DFT results

We ran r2SCAN+rVV10 on the etch step CF3I(g) → CF3 (on 1 O) + I (on 2 Hf) (CF3I breaking its C-I bond) on uncovered monoclinic HfO2 (001) (1.06 nm² cell) (remark: the surface is metastable, as it has a lower form) and found that its Bader charge on the reacting Hf atom in the transition state is 2.66 e, its Bader charge on the reacting O atom in the transition state is -1.15 e, its Bader charge on the reacting C atom in the transition state is 1.91 e and its Bader charge on the reacting I atom in the transition state is -0.17 e.